crystal	space group	theory	enthalpy of formation [eV/atom]
K3GdI6	P21/c	r2SCAN+rVV10	-1.7
orthorhombic terbium chromite	-	hybrid DFT (HSE06)	-3.1
tetragonal Hf2InNb	P4/mmm	r2SCAN+rVV10	-0.2
cubic HfN8Zr7	Fm-3m	DFT (r2SCAN)	-1.9
tetragonal Cu4HfTe4	I-42m	DFT (r2SCAN)	-0.4
monoclinic As3Ga5Te3	Pc	r2SCAN+rVV10	-0.4
rhombohedral Ca7O32SnSr24	R3m	PBE0	-2.8
trigonal SbTe	P-3m1	r2SCAN+D4	-0.1
triclinic O48Pm15Se8Y	P1	DFT (r2SCAN)	-2.5
monoclinic B2O9S2	C2	r2SCAN+rVV10	-1.8
tetragonal CoFe8O16Zn3	P-4m2	r2SCAN+U	-1.7
orthorhombic Ba2InO5Sc	Ima2	DFT (r2SCAN)	-2.9
monoclinic HfSe4Te	P2/m	r2SCAN+rVV10	-0.8
orthorhombic GeN4SnZn2	Pmn2_1	DFT (r2SCAN)	-0.2
rhombohedral B2O6SrZr	R-3	hybrid DFT (HSE06)	-3.1
cubic mercury ferrite	Fd-3m	r2SCAN+U+rVV10	-1.3
monoclinic Ge2Pd13	C2/m	DFT (r2SCAN)	-0.2
Zr23TaN12	Pmm2	DFT (r2SCAN)	-1.4
trigonal CaCu2S2	P-3m1	hybrid DFT (HSE06)	-1.1
olivine-type Mg2Se4Sn	-	DFT (r2SCAN)	-1.0
La2AgN	Cmcm	DFT (r2SCAN)	-0.9
Heusler GaNbRu2	-	DFT (r2SCAN)	-0.6
cubic CaIr4Lu	F-43m	DFT (r2SCAN)	-0.7
orthorhombic SSc3	Cmcm	r2SCAN+rVV10	-1.0